DFT results

At the PBEsol level, rhombohedral RhKCl$_{6}$ (R$\bar{3}$) (remark: without LO-TO splitting) shows a highest optical phonon frequency at Γ of 337 cm⁻¹. According to r2SCAN+rVV10, tetragonal PdNiBaP$_{4}$ (I$\bar{4}$m2) has a density of electronic states g(E) within roughly 0.2 eV on either side of the Fermi level of 0.356 states/eV per atom. At the PBEsol level, orthorhombic Lu$_{2}$Ba$_{2}$O$_{5}$ (Ima2) (under biaxial strain of +1.5% in the (100) plane) shows an atomic volume of 17.7 Å³/atom. At the TASK level, monoclinic Mg$_{6}$Te$_{5}$Se (C2/m) (uniaxially strained by -1.2% along [010]) (remark: doubtful) shows an electron band mass of 0.28 m₀. At the HSE06 level, hexagonal AlCr$_{2}$N (P6$_{3}$/mmc) (remark: doubtful) shows an E$_{f}$ of -0.22 eV per atom. According to SevenNet-l3i5 (machine-learned potential), trigonal Cu$_{2}$C$_{2}$N$_{2}$TeSe (P3m1) has a bulk modulus of 37 GPa. At the evGW0@r2SCAN level, cyclododecasulfur (S) (under biaxial strain of +2.4% in the (010) plane) shows a calculated band-gap energy of 3.93 eV. Experimentally, unstrained S (Fddd) has a band gap of 2.5 eV. According to r2SCAN, tetragonal Cd$_{2}$Na$_{2}$AsP (P$\bar{4}$m2) (remark: doubtful: the gap is so narrow that the bands may be inverted) has a directionally averaged hole effective mass (harmonic mean) of 0.070 m₀.